Formula & System & Method & Remark & Result \\
\hline
initially bare WO3(001) (monoclinic phase), 3.7 O/nm² exchanged, 2 Cl in for every O out & 1.08 nm^2 surface supercell & r²SCAN+rVV10 & - & mean Bader charge before the modification (surface W bonded to 1 Cl of the added atoms) 3.12 e; mean Bader charge after the modification (surface W bonded to 1 Cl of the added atoms) 3.07 e; mean length of the intact back bonds to O before the modification (surface W bonded to 1 Cl of the added atoms) 1.929 Å; mean length of the intact back bonds to O after the modification (surface W bonded to 1 Cl of the added atoms) 1.910 Å \\
hydroxylated monoclinic HfO2(-111), with 2.3 terminal OH and 2.3 bridging OH per nm² & reaction O-H* + TiF4 → O-TiF3* + HF (first ligand exchange), 1.31 nm² cell & rev-vdW-DF2//r²SCAN+rVV10 & not checked against measurements & adsorption energy before reaction (negative if bound) -2.42 eV; reaction energy (from the separated reactants to the separated products) -1.49 eV; reaction energy (from the separated reactants to the adsorbed products, before desorption) -2.07 eV; desorption energy of the gaseous product 0.58 eV \\
P-site vacancy close to the Al2O3/InP(001) interface (In-terminated substrate) & 4.9 Å into the InP from interface 2, the lower cation-terminated (001) face of InP against Al2O3, at a site bonded to 4 In & HSE06 hybrid DFT & one site in one model; a metastable level; this method missed its lab check & vertical level above valence band of InP (charge +3 to +2) 0.98 eV; relaxation energy after the vertical transition (charge +3 to +2) 0.49 eV; vertical level above valence band of InP (charge +2 to +3) -0.16 eV; relaxation energy after the vertical transition (charge +2 to +3) 0.64 eV; mass-weighted displacement ΔQ between the charge states (+3/+2) 7.7 amu^½ Å \\
clean Si(111)-2×2 with adatoms & reaction Si4H10(g) → Si2H5* + Si2H5* (dissociative adsorption; Si2H5 goes to the Si rest atom and Si2H5 to the Si adatom) at an adatom and the nearest rest atom (bare Si and bare Si), 1.54 nm² cell & rev-vdW-DF2//r²SCAN+rVV10 & r2SCAN+rVV10 missed its lab check on barriers & activation barrier (from the adsorbed state) 0.34 eV; transition-state energy (relative to the separated reactants) -0.21 eV; reverse barrier 2.02 eV; overall barrier (largest rise from any state to a later one) 0.34 eV \\
Nb(CH3)3Cl2_ad → Nb(CH3)2Cl2_ad + CH3_ad on I-precovered NbSi2(10-12) (Si-term., 5.2 I_ad/nm²) & cell cross-section 1.53 nm^2 & harmonic transition-state theory on RPBE//rev-vdW-DF2 & the layer rearranges into a higher form than its reference, and a lower one may exist; may be too fast, as any rise to the separated fragments isn't counted & log10 of the reaction probability per collision from the gas (300 °C, if the layer doesn't block it) -47.1 \\
wurtzite (B4) ZnO with a bare (10-10) surface & F atom (bonded to 2 Zn of the surface) of the adsorbed product of the step WF5* → WF4* + F* (earlier: WF6 dissociates at its bond to F), 0.75 nm⁻² coverage & r²SCAN+rVV10 & the product may have lower forms & shortest bond length F-Zn (to the surface) 1.90 Å; longest bond length F-Zn (to the surface) 2.05 Å; height above the adsorbate-free surface's top heavy atom 1.4 Å \\
V_Ga near the interface of pseudomorphic Al0.25Ga0.75N on GaN(0001) & 6.1 Å into the Al0.25Ga0.75N from interface 2, the N face, (000-1), of GaN against Al0.25Ga0.75N, at a site bonded to 4 N, Fermi level at the VBM of GaN, against α-Ga & HISS & one site in one model; the defect moves or rebonds away from this site; includes a wider rearrangement of the stack; a hybrid's energy for a metal is a doubtful reference; not checked against measurements & formation energy (charge +2) 6.53 eV \\
bare GaAs(110) & etch step *GaCl + HCl(g) → *GaCl-Cl + H (on 1 As), where Cl is shared with Ga (HCl splitting its H-Cl bond; once the site has reacted with 1 HCl), 1.35 nm² cell & r²SCAN+rVV10 & charges from the smooth valence density & total Bader charge of the atoms that came from the gas (with the products adsorbed) -0.82 e \\
β-trisilicon tetranitride & O-O pair (O(i)–O(i)), total magnetization (μB): 0 for q = 0, 1 for q = -1, metastable minimum for q = 0 & r2SCAN meta-GGA & - & mass-weighted displacement ΔQ between the charge states (0/-1) 2.02 amu^½ Å; largest displacement of an atom between the charge states (0/-1) 0.27 Å \\
alpha-quartz silicon dioxide & Li-Mg pair (Li(i)–Mg(Si)), charge 0, spin 1/2, about C1 symmetry, nucleus: O with 2 Si at 1.59 to 1.63 Å, 2.53 Å from the atom with the most spin & HSE06 hybrid DFT & - & principal ¹⁷O hyperfine value (smallest in size) 6.67 MHz; principal ¹⁷O hyperfine value (middle in size) 6.85 MHz; principal ¹⁷O hyperfine value (largest in size) -18.7 MHz; core-polarization part of the isotropic ¹⁷O hyperfine coupling 6.80 MHz \\
reaction [Te(HPO4)(OH)5]⁻(aq) ⇌ [Te(PO4)(OH)5]²⁻(aq) + H⁺(aq) & ligand, in any protonation state: phosphate & ωB97M-V/SMD//B3LYP-D4 with no outer waters and a literature proton hydration energy & this method missed its lab check; the method's mean absolute error on like measurements is 4.1 log units & pKa at 25 °C 6.5; standard Gibbs energy of reaction at 25 °C 37.4 kJ/mol \\
splitting of surface-bound SiH2I2 into adsorbed SiHI2 and one hydrogen adatom on the silicon-terminated (110) face of Mo3Si precovered with 7.4 bromine atoms per square nanometer & cell cross-section 1.35 nm^2 & RPBE//rev-vdW-DF2 & the layer rearranges into a higher form than its reference, and a lower one may exist; only an estimate, as no saddle converged; it binds differently on the clean surface & energy of the transition state less that on the clean surface, both relative to the gas 3.15 eV \\